First-principles data

At the MACE-MPA-0 (machine-learned potential) level, monoclinic Cd3Ga3Sb3Se2S (Cm, No. 8) shows an E_f of -0.39 eV atom⁻¹.
According to SevenNet-l3i5 (machine-learned potential), trigonal LaYCu2O4 (P-3m1, No. 164) ((1,1) superlattice) has an E_f of -2.33 eV atom⁻¹.
At the r2SCAN+D3(BJ) level, monoclinic Nb3SeTe8 (C2/m, No. 12) shows an E_f of -0.28 eV atom⁻¹.
According to r2SCAN+SOC, TaTiGe2 (P2/m) has an E_f of -0.29 eV atom⁻¹.
According to r2SCAN, tetragonal Sc8In (I4/mmm, No. 139) has an E_f of -0.11 eV atom⁻¹.
At the LDA level, tetragonal Cu2PtIn (I4/mmm, No. 139) shows an E_f of -0.19 eV atom⁻¹.
At the WC level, tetragonal AgInAt4 (I-4, No. 82) (remark: doubtful: it includes the strain energy of another functional's geometry) shows an E_f of -0.40 eV atom⁻¹.
At the SevenNet-l3i5 (machine-learned potential) level, rhombohedral Ga4NP2Sb (R3m, No. 160) shows an E_f of -0.12 eV atom⁻¹.
According to PET-MAD-S 1.6 (machine-learned potential), tetragonal CaGe2Zn2 (I4/mmm, No. 139) has an E_f of -0.38 eV atom⁻¹.
At the LDA level, tetragonal Ba2ZnCu (P4/mmm, No. 123) shows an E_f of 0.03 eV atom⁻¹.
At the vdW-DF2 level, Ca2SeTe (P4/mmm) shows an E_f of -1.92 eV atom⁻¹.
According to LDA, ZnIn3BiTe4 (P1) has an E_f of -0.26 eV atom⁻¹.
At the r2SCAN level, V2Ag5Au3 (Amm2) shows an E_f of 0.06 eV atom⁻¹.
According to HSE06, monoclinic HfZrSi4C6 (Cm, No. 8) has an E_f of -0.11 eV atom⁻¹.
At the r2SCAN level, Nb3AlC (Pm-3m) shows an E_f of -0.26 eV atom⁻¹.
According to MS2, NbIr2Cu (P4/mmm) (remark: doubtful: it includes the strain energy of another functional's geometry) has an E_f of -0.34 eV atom⁻¹.
According to PBEsol, orthorhombic Co4Pd (Immm, No. 71) has an E_f of 0.06 eV atom⁻¹.
At the r2SCAN+rVV10 level, monoclinic WMo2SSe5 (Cm, No. 8) shows an E_f of -0.77 eV atom⁻¹.
At the HSE06 level, cubic MgPt6Ag (Fm-3m, No. 225) shows an E_f of -0.32 eV atom⁻¹.
At the SOGGA11 level, orthorhombic SrCaZr2O6 (Pmc2_1, No. 26) (remark: doubtful: it includes the strain energy of another functional's geometry) shows an E_f of -2.86 eV atom⁻¹.
According to r2SCAN, orthorhombic Al2BiSbO8 (Cmmm, No. 65) has an E_f of -2.13 eV atom⁻¹.
At the SevenNet-l3i5 (machine-learned potential) level, tetragonal BeZnGe2Bi4 (I-4, No. 82) shows an E_f of 0.22 eV atom⁻¹.
At the HSE06 level, monoclinic Ga2AlPAs2 (Cm, No. 8) (remark: doubtful: it includes the strain energy of another functional's geometry) shows an E_f of -0.53 eV atom⁻¹.
According to PET-OMat-S (machine-learned potential), orthorhombic Ca2CuNi2 (Immm, No. 71) has an E_f of -0.17 eV atom⁻¹.
At the BEEF-vdW level, Nb2Rh (I4/mcm) shows an E_f of -0.24 eV atom⁻¹.
At the optB86b-vdW level, RaS2 (C2/c) (remark: doubtful: it includes the strain energy of another functional's geometry) shows an E_f of -1.54 eV atom⁻¹.
At the r2SCAN level, tetragonal MgSO4 (I-4, No. 82) shows an E_f of -2.12 eV atom⁻¹. When MgSO4 (phase not stated) is measured, the formation enthalpy is -1278 kJ/mol (298 K).
According to HSE06, cubic TiNbCr4 (F-43m, No. 216) has an E_f of 0.63 eV atom⁻¹.
According to PET-MAD-S 1.6+D3(BJ) (machine-learned potential), cubic CdBr2 (Fm-3m, No. 225) has an E_f of -0.93 eV atom⁻¹. As measured, CdBr2 (R-3m) has a formation enthalpy of -317.2 kJ/mol, or -1.0957 eV/atom (298 K).
At the r2SCAN level, tetragonal In2B2P3As (P-4m2, No. 115) shows an E_f of 0.00 eV atom⁻¹.
According to PET-OMAD-S (machine-learned potential), rhombohedral TaNb2B6 (R-3m, No. 166) has an E_f of -0.77 eV atom⁻¹.
At the PET-OMat-S (machine-learned potential) level, tetragonal TiAlC2 (P4/mmm, No. 123) shows an E_f of -0.11 eV atom⁻¹.